{"compound": "K2TaNbO6", "space_group": "P4mm", "system": "+1.5% uniaxial strain along [100], other dimensions held", "method": "PBE", "remark": "doubtful", "CBM effective mass [m0]": 0.43}
{"compound": "NbZrHfN₃", "space_group": "P3m1", "system": "biaxial ε∥ = +3.6%, (10-10) plane", "method": "PBE", "unit cell dimension c [Å]": 16.17, "density [g cm⁻³]": 9.296, "average nearest-neighbour interatomic distance [Å]": 2.245, "min. N–1NN distance [Å]": 2.206, "distance from N to its farthest first-shell neighbor [Å]": 2.379, "strain along the (10-10) plane normal [%]": -2.853}
{"compound": "GeSc₄Te₇", "space_group": "P-3m1", "system": "+1.6% equibiaxial strain in (0001), other strain components zero", "method": "LAK", "calculated minimum direct band gap [eV]": 1.151}
{"compound": "diantimony trisulfide (Sb₂S₃)", "system": "nanosheet, uniaxially strained in-plane by +2%, normal to a shortest lattice vector", "method": "r2SCAN", "E_vac − E_CBM [eV]": 4.03}
{"compound": "CuCo₃WTa", "space_group": "R3m", "method": "LDA", "density of electronic states g(E) within roughly 0.2 eV on either side of the Fermi level [states/eV per atom]": 1.319}
{"compound": "Hf₃Si₃N₈", "space_group": "P-6", "method": "HSE06@PBE", "calculated minimum direct band gap [eV]": 3.569}
{"compound": "ordered Sc₀.₅Al₀.₅N", "space_group": "R-3m", "system": "uniaxial strain ∥ [11-20]: +1%", "method": "r2SCAN", "volume per atom [Å^3/atom]": 9.9}
{"compound": "ordered SnS₁.₅Se₀.₅", "space_group": "P3m1", "system": "1.5 GPa", "method": "PBE+D3(BJ)", "remark": "without LO-TO splitting", "maximum zone-center phonon frequency (no LO-TO splitting) [cm⁻¹]": 339}
{"compound": "Ge₂ZrTiO₆", "space_group": "P4/mmm", "system": "using the Sn₂ZrTiO₆ cell parameters", "method": "PBEsol", "average nearest-neighbour interatomic distance [Å]": 2.115, "average nearest-neighbor distance at the 12-coordinate Ge site [Å]": 2.849}
{"compound": "VTiO₄", "space_group": "Cmmm", "system": "biaxial ε∥ = +1.5%, (100) plane", "method": "WC", "total magnetic moment per atom [μB/atom]": 0.17}
{"compound": "Zr₃CrN₄", "space_group": "R-3m", "system": "using the CrNb₃N₄ cell parameters", "method": "PBE", "degree of spin polarisation around EF [%]": -21.96}
{"compound": "AlCoZr₆Sb", "space_group": "P-6", "method": "MACE-MPA-0 (machine-learned potential)", "volume per atom [Å^3/atom]": 20.6}
{"compound": "lead metastannate (PbSnO₃)", "space_group": "Pca2₁", "method": "PBEsol", "remark": "doubtful", "hole effective mass (harmonic mean over directions) [m0]": 1.855}
{"compound": "MgHg3S2Te2", "space_group": "P3m1", "method": "PBE+D3(BJ)", "remark": "without LO-TO splitting", "maximum zone-center phonon frequency (no LO-TO splitting) [cm⁻¹]": 345}
{"compound": "FeAg", "space_group": "R-3m", "method": "LDA", "calculated band gap [eV]": 0.00}
{"compound": "HfSSe", "system": "sheet, +1.6% uniaxial strain along a shortest lattice vector, other dimensions held", "method": "SCAN", "calculated minimum direct band gap [eV]": 1.186}